Simulation summary

Crystal, Space group, System, Theory, Remark, Result
Sr4H4BrCl3, I4mm, -, PBE, -, bulk modulus K 36 GPa
NaYAgIn, -, "(110) film, about 8 Å thick, with Cd for the outermost In", PBEsol, -, vacuum work function 3.3 eV
SnSiGe2, Cm, -, r2SCAN, -, calculated energy gap 0.2 eV
ScAlN2, P3m1, "Ca substituting for Sc, 1 in 9", PBE, -, calculated maximum gap around the Fermi energy 2.675 eV; calculated electronic gap between occupied and empty levels 0.031 eV
MgZnAl4O8, F-43m, -, MACE-MPA-0 (machine-learned potential), -, bulk modulus K 192 GPa
Hf3TiCN3, R3m, -, PET-OMAD-S (machine-learned potential), -, formation energy from the elements -1.7 eV/atom
HfTi2TaNb2N6, Pmm2, -, PBE, -, mean interatomic distance between tantalum and its 6 nearest neighbouring atoms 2.233 Å
Na2S, Fm-3m, "(110) surface, 6.8 Å film", PBE+D3(BJ), -, electron affinity 2.4 eV
cadmium zinc telluride Cd2Zn3Te5, I-4m2, -, PBEsol, -, GH 19.05 GPa; E_VRH 50.29 GPa; c11 76.15 GPa; c12 24.15 GPa
zinc-blende SiGe, -, "P_Ge center, 1/16 substitution", PET-MAD-S 1.6 (machine-learned potential), -, ΔE_sub 0.1 eV
scheelite-type NaO4I, I41/a, "(001) surface, 11.7 Å film", SCAN, -, ionization energy 8.7 eV
C40 CrSi2, P6222, "neutral Si vacancy, 27-atom cell", PBEsol, "doubtful: the moment doesn't fit the electron count, so bands are partly filled on this k-mesh", net spin magnetic moment per cell 2.378 Bohr magnetons; largest local magnetic moment (spin contribution) 0.521 Bohr magnetons
CoNiCu, I4mm, "(100) surface, 3.7 Å film", PBEsol, -, vacuum work function 4.5 eV
O3-NaRhO2, R-3m, "Mg_Na center, doped with 25% magnesium and biaxially strained by -3% in the (0001) plane", LAK, -, net spin magnetic moment per cell 1 Bohr magnetons; largest local magnetic moment (spin contribution) 0.841 Bohr magnetons
half-Heusler YPtBi, -, "Ag_Pt center, 1/8 substitution", SevenNet-l3i5 (machine-learned potential), -, ΔE_sub 1.4 eV
In3AsSb2, P3m1, "neutral As-on-Sb antisite (site 1 of 2), 24-atom cell", PBEsol, -, average outward displacement of the defect's nearest neighbors -0.122 Å; max. displacement of host atoms 0.130 Å